vanadium(IV) carbonate (space group P-1, no. 2)
functional: r2SCAN+U+rVV10 shifted to the HSE06 gap
absorption threshold for vertical transitions at α = 1 μm⁻¹: 2.92 eV
calculated energy difference ΔE (absorption onset minus band gap): 0.25 eV
absorption threshold for vertical transitions at α = 10 μm⁻¹: 3.67 eV
absorption coefficient at 589 nm from direct transitions: 0.00 per μm
limiting efficiency of a 0.5-micrometre-thick solar cell based on the direct absorption spectrum: 3.7 %

Bi₃GaSb₂O₁₁ (space group Pc, no. 7)
functional: r2SCAN shifted to the HSE06 gap
absorption threshold for vertical transitions at α = 1 μm⁻¹: 4.34 eV
calculated energy difference ΔE (absorption onset minus band gap): 0.09 eV
absorption threshold for vertical transitions at α = 10 μm⁻¹: 4.89 eV
absorption coefficient at 589 nm from direct transitions: 0.00 per μm
limiting efficiency of a 0.5-micrometre-thick solar cell based on the direct absorption spectrum: 0.0 %

C12H8CdI2N2 (space group C2/c)
functional: r2SCAN+rVV10 shifted to the HSE06 gap
absorption threshold for vertical transitions at α = 1 μm⁻¹: 3.21 eV
calculated energy difference ΔE (absorption onset minus band gap): 0.17 eV
absorption threshold for vertical transitions at α = 10 μm⁻¹: 3.83 eV
absorption coefficient at 589 nm from direct transitions: 0.00 per μm
limiting efficiency of a 0.5-micrometre-thick solar cell based on the direct absorption spectrum: 2.9 %

(NH₄)₂MgF₄ (space group P2₁/c, no. 14)
functional: r2SCAN+rVV10 shifted to the HSE06 gap
absorption threshold for vertical transitions at α = 1 μm⁻¹: 8.97 eV
calculated energy difference ΔE (absorption onset minus band gap): 0.34 eV
absorption threshold for vertical transitions at α = 10 μm⁻¹: 9.51 eV
absorption coefficient at 589 nm from direct transitions: 0.00 per μm
limiting efficiency of a 0.5-micrometre-thick solar cell based on the direct absorption spectrum: 0.0 %

lead fluoroberyllate (space group Pnma, no. 62)
functional: r2SCAN shifted to the HSE06 gap+SOC
absorption threshold for vertical transitions at α = 1 μm⁻¹: 6.34 eV
calculated energy difference ΔE (absorption onset minus band gap): 0.07 eV
absorption threshold for vertical transitions at α = 10 μm⁻¹: 6.54 eV
absorption coefficient at 589 nm from direct transitions: 0.00 per μm
limiting efficiency of a 0.5-micrometre-thick solar cell based on the direct absorption spectrum: 0.0 %

RbHoMgCl₆ (space group P-31c, no. 163)
functional: r2SCAN+rVV10 shifted to the HSE06 gap
remark: 4f levels left out
absorption threshold for vertical transitions at α = 1 μm⁻¹: 6.93 eV
calculated energy difference ΔE (absorption onset minus band gap): 0.05 eV
absorption threshold for vertical transitions at α = 10 μm⁻¹: 7.02 eV
absorption coefficient at 589 nm from direct transitions: 0.00 per μm
limiting efficiency of a 0.5-micrometre-thick solar cell based on the direct absorption spectrum: 0.0 %

BiSnSbO6 (space group P312)
functional: r2SCAN shifted to the HSE06 gap
absorption threshold for vertical transitions at α = 1 μm⁻¹: 3.91 eV
calculated energy difference ΔE (absorption onset minus band gap): 0.46 eV
absorption threshold for vertical transitions at α = 10 μm⁻¹: 4.45 eV
absorption coefficient at 589 nm from direct transitions: 0.00 per μm
limiting efficiency of a 0.5-micrometre-thick solar cell based on the direct absorption spectrum: 0.1 %

Cs₂PaOI₅ (space group I4mm, no. 107)
functional: r2SCAN shifted to the HSE06 gap+SOC
absorption threshold for vertical transitions at α = 1 μm⁻¹: 3.18 eV
calculated energy difference ΔE (absorption onset minus band gap): 0.16 eV
absorption threshold for vertical transitions at α = 10 μm⁻¹: 3.85 eV
absorption coefficient at 589 nm from direct transitions: 0.00 per μm
limiting efficiency of a 0.5-micrometre-thick solar cell based on the direct absorption spectrum: 2.9 %

Rb₃Tl₂InCl₆ (space group C2/m, no. 12)
functional: r2SCAN+rVV10 shifted to the HSE06 gap
absorption threshold for vertical transitions at α = 1 μm⁻¹: 4.17 eV
calculated energy difference ΔE (absorption onset minus band gap): 0.40 eV
absorption threshold for vertical transitions at α = 10 μm⁻¹: 4.54 eV
absorption coefficient at 589 nm from direct transitions: 0.00 per μm
limiting efficiency of a 0.5-micrometre-thick solar cell based on the direct absorption spectrum: 0.0 %

K₂NaTlCl₆ (space group P2₁/c, no. 14)
functional: r2SCAN+rVV10 shifted to the HSE06 gap
absorption threshold for vertical transitions at α = 1 μm⁻¹: 3.76 eV
calculated energy difference ΔE (absorption onset minus band gap): 0.13 eV
absorption threshold for vertical transitions at α = 10 μm⁻¹: 3.96 eV
absorption coefficient at 589 nm from direct transitions: 0.00 per μm
limiting efficiency of a 0.5-micrometre-thick solar cell based on the direct absorption spectrum: 0.4 %

adamite-type cobalt hydroxyphosphate
functional: r2SCAN+U shifted to the HSE06 gap
absorption threshold for vertical transitions at α = 1 μm⁻¹: 4.78 eV
calculated energy difference ΔE (absorption onset minus band gap): 0.44 eV
absorption threshold for vertical transitions at α = 10 μm⁻¹: 5.86 eV
absorption coefficient at 589 nm from direct transitions: 0.00 per μm
limiting efficiency of a 0.5-micrometre-thick solar cell based on the direct absorption spectrum: 0.0 %

C₁₂H₈Br₂MnN₄ (space group Pnnm, no. 58)
functional: r2SCAN+rVV10 shifted to the HSE06 gap
absorption threshold for vertical transitions at α = 1 μm⁻¹: 2.82 eV
calculated energy difference ΔE (absorption onset minus band gap): 0.05 eV
absorption threshold for vertical transitions at α = 10 μm⁻¹: 4.86 eV
absorption coefficient at 589 nm from direct transitions: 0.00 per μm
limiting efficiency of a 0.5-micrometre-thick solar cell based on the direct absorption spectrum: 5.5 %

SrSnGeO₅ (space group C2/c, no. 15)
functional: r2SCAN shifted to the HSE06 gap
absorption threshold for vertical transitions at α = 1 μm⁻¹: 4.83 eV
calculated energy difference ΔE (absorption onset minus band gap): 0.48 eV
absorption threshold for vertical transitions at α = 10 μm⁻¹: 5.52 eV
absorption coefficient at 589 nm from direct transitions: 0.00 per μm
limiting efficiency of a 0.5-micrometre-thick solar cell based on the direct absorption spectrum: 0.0 %

Cs₃Sm₂DySe₆ (space group C2/m, no. 12)
functional: r2SCAN+rVV10 shifted to the HSE06 gap
remark: 4f levels left out
absorption threshold for vertical transitions at α = 1 μm⁻¹: 3.21 eV
calculated energy difference ΔE (absorption onset minus band gap): 0.66 eV
absorption threshold for vertical transitions at α = 10 μm⁻¹: 3.31 eV
absorption coefficient at 589 nm from direct transitions: 0.00 per μm
limiting efficiency of a 0.5-micrometre-thick solar cell based on the direct absorption spectrum: 2.2 %

Cs4RbBr5 (space group Immm)
functional: r2SCAN+rVV10 shifted to the HSE06 gap
absorption threshold for vertical transitions at α = 1 μm⁻¹: 5.56 eV
calculated energy difference ΔE (absorption onset minus band gap): 0.02 eV
absorption threshold for vertical transitions at α = 10 μm⁻¹: 6.17 eV
absorption coefficient at 589 nm from direct transitions: 0.00 per μm
limiting efficiency of a 0.5-micrometre-thick solar cell based on the direct absorption spectrum: 0.0 %

wurtzite aluminum phosphide
functional: r2SCAN shifted to the HSE06 gap
absorption threshold for vertical transitions at α = 1 μm⁻¹: 3.92 eV
calculated energy difference ΔE (absorption onset minus band gap): 1.25 eV
absorption threshold for vertical transitions at α = 10 μm⁻¹: 4.10 eV
absorption coefficient at 589 nm from direct transitions: 0.00 per μm
limiting efficiency of a 0.5-micrometre-thick solar cell based on the direct absorption spectrum: 0.2 %

aluminum phosphate (space group Ima2, no. 46)
functional: r2SCAN shifted to the HSE06 gap
absorption threshold for vertical transitions at α = 1 μm⁻¹: 8.96 eV
calculated energy difference ΔE (absorption onset minus band gap): 1.54 eV
absorption threshold for vertical transitions at α = 10 μm⁻¹: 9.55 eV
absorption coefficient at 589 nm from direct transitions: 0.00 per μm
limiting efficiency of a 0.5-micrometre-thick solar cell based on the direct absorption spectrum: 0.0 %

C₆H₁₃NO₄ (space group P2/c, no. 13)
functional: r2SCAN+rVV10 shifted to the HSE06 gap
absorption threshold for vertical transitions at α = 1 μm⁻¹: 5.71 eV
calculated energy difference ΔE (absorption onset minus band gap): 0.25 eV
absorption threshold for vertical transitions at α = 10 μm⁻¹: 7.05 eV
absorption coefficient at 589 nm from direct transitions: 0.00 per μm
limiting efficiency of a 0.5-micrometre-thick solar cell based on the direct absorption spectrum: 0.0 %

Ba2La3Cu2CmO10 (space group Amm2)
functional: r2SCAN shifted to the HSE06 gap
absorption threshold for vertical transitions at α = 1 μm⁻¹: 4.00 eV
calculated energy difference ΔE (absorption onset minus band gap): 0.57 eV
absorption threshold for vertical transitions at α = 10 μm⁻¹: 4.22 eV
absorption coefficient at 589 nm from direct transitions: 0.00 per μm
limiting efficiency of a 0.5-micrometre-thick solar cell based on the direct absorption spectrum: 0.0 %

K₃ZnNi₂F₉ (space group P-3m1, no. 164)
functional: r2SCAN+U shifted to the HSE06 gap
absorption threshold for vertical transitions at α = 1 μm⁻¹: 6.42 eV
calculated energy difference ΔE (absorption onset minus band gap): 0.08 eV
absorption threshold for vertical transitions at α = 10 μm⁻¹: 6.65 eV
absorption coefficient at 589 nm from direct transitions: 0.00 per μm
limiting efficiency of a 0.5-micrometre-thick solar cell based on the direct absorption spectrum: 0.0 %

K₂AlBr₅ (space group I4mm, no. 107)
functional: r2SCAN+rVV10 shifted to the HSE06 gap
absorption threshold for vertical transitions at α = 1 μm⁻¹: 4.74 eV
calculated energy difference ΔE (absorption onset minus band gap): 0.26 eV
absorption threshold for vertical transitions at α = 10 μm⁻¹: 5.77 eV
absorption coefficient at 589 nm from direct transitions: 0.00 per μm
limiting efficiency of a 0.5-micrometre-thick solar cell based on the direct absorption spectrum: 0.0 %

BaSnVF₆ (space group P1, no. 1)
functional: r2SCAN+U shifted to the HSE06 gap
absorption threshold for vertical transitions at α = 1 μm⁻¹: 3.25 eV
calculated energy difference ΔE (absorption onset minus band gap): 0.24 eV
absorption threshold for vertical transitions at α = 10 μm⁻¹: 5.97 eV
absorption coefficient at 589 nm from direct transitions: 0.00 per μm
limiting efficiency of a 0.5-micrometre-thick solar cell based on the direct absorption spectrum: 2.3 %

RbErO₂ (space group R-3m, no. 166)
functional: r2SCAN shifted to the HSE06 gap
remark: 4f levels left out
absorption threshold for vertical transitions at α = 1 μm⁻¹: 5.36 eV
calculated energy difference ΔE (absorption onset minus band gap): 0.23 eV
absorption threshold for vertical transitions at α = 10 μm⁻¹: 5.66 eV
absorption coefficient at 589 nm from direct transitions: 0.00 per μm
limiting efficiency of a 0.5-micrometre-thick solar cell based on the direct absorption spectrum: 0.0 %

KLiSrBr₄ (space group P2₁/m, no. 11)
functional: r2SCAN+rVV10 shifted to the HSE06 gap
absorption threshold for vertical transitions at α = 1 μm⁻¹: 5.53 eV
calculated energy difference ΔE (absorption onset minus band gap): 0.17 eV
absorption threshold for vertical transitions at α = 10 μm⁻¹: 6.47 eV
absorption coefficient at 589 nm from direct transitions: 0.00 per μm
limiting efficiency of a 0.5-micrometre-thick solar cell based on the direct absorption spectrum: 0.0 %